First-principles data

We ran r²SCAN on a Mn-for-Hf substitution in hafnium dioxide (space group Pca21) and found that its Mn local moment for q = -1 (PAW sphere) is 3.77 μB and its Mn local moment for q = -2 (PAW sphere) is 4.54 μB.
We ran r²SCAN on Mn on Zr's site in ZrO2 (space group P42/nmc) and found that its Mn local moment for q = +2 (PAW sphere) is 1.02 μB, its Mn local moment for q = +1 (PAW sphere) is 1.82 μB, its Mn local moment for q = 0 (PAW sphere) is 2.90 μB, its Mn local moment for q = -1 (PAW sphere) is 3.73 μB and its Mn local moment for q = -2 (PAW sphere) is 4.52 μB.